First-principles data

Compound	System	Theory	Remark	Result
MgZnO2 (Pmc21) with Ce on 6.25% of the Mg sites (1.3×10²¹ cm⁻³)	ordered alloy, periodic array of neutral dopants, at the undoped r2SCAN lattice, no spin-orbit coupling	r2SCAN meta-GGA	not checked against measurements; dopant states pin the Fermi level, so the carrier count is an estimate	supercell magnetic moment per dopant atom 1.01 Bohr magnetons; on-site magnetic moment of cerium 0.89 Bohr magnetons; magnetization on the sites adjacent to Ce -0.03 Bohr magnetons
2H-WSe2 (P63/mmc) with a substitutional Ti_W density of 6.7×10²⁰ cm⁻³ (4.17% of the W sublattice)	bulk layered structure, periodically repeated neutral impurities, r2SCAN+rVV10 lattice of the pure host, spin-orbit coupling not included	TASK on r²SCAN+rVV10 geometries	not checked against measurements; its carriers are neither clearly free nor bound	supercell magnetic moment per dopant atom 1.18 Bohr magnetons; on-site magnetic moment of titanium 0.27 Bohr magnetons; magnetization on the sites adjacent to Ti -0.03 Bohr magnetons
2H-MoTe2 (P63/mmc) with Br on 1% of the Te sites (2.6×10²⁰ cm⁻³)	bulk layered crystal, periodic array of neutral dopants, at the undoped r2SCAN+rVV10 lattice, site symmetry m, no spin-orbit coupling	LAK on r²SCAN+rVV10 geometries	not checked against measurements; another form is close in energy, and other methods may prefer it	supercell magnetic moment per dopant atom 1 Bohr magnetons; on-site magnetic moment of bromine 0.02 Bohr magnetons; magnetization on the sites adjacent to Br 1.41 Bohr magnetons
2H-MoTe2 (P63/mmc) with a substitutional Re_Mo density of 4.1×10²⁰ cm⁻³ (3.12% of the Mo sublattice)	bulk, supercell with neutral dopants, fixed undoped r2SCAN+rVV10 lattice, Wyckoff site symmetry mm2, spin-orbit coupling omitted	LAK on r²SCAN+rVV10 geometries	not checked against measurements; another form is close in energy, and other methods may prefer it	supercell magnetic moment per dopant atom 1 Bohr magnetons; on-site magnetic moment of rhenium 0.71 Bohr magnetons; magnetization on the sites adjacent to Re -0.05 Bohr magnetons
V-doped Si (Fd-3m, 3.9×10²⁰ cm⁻³, 0.781 at.% substitutional V)	periodic neutral impurities, r2SCAN lattice of the undoped host, spin-orbit coupling neglected	TASK on r²SCAN geometries	not checked against measurements; its carriers are neither clearly free nor bound	supercell magnetic moment per dopant atom 2.91 Bohr magnetons; on-site magnetic moment of vanadium 2.41 Bohr magnetons; magnetization on the sites adjacent to V -0.16 Bohr magnetons